DFT results

crystal & space group & functional & computed band gap [eV] \\
\hline
NbRh$_{2}$ & Cmmm & hybrid DFT (HSE06) & 0.00 \\